First-principles data

At the r2SCAN meta-GGA level, Cu2NiSiO4 [P2/m] (+1.6% uniaxial strain along [001]) shows an average volume per atom of 10.0 Å3/atom.

At the r2SCAN meta-GGA level, Zr₂HfSiC₄ [P3m1, trigonal] (-0.75% biaxial strain in the (11-20) plane) shows an average volume per atom of 14.7 Å3/atom.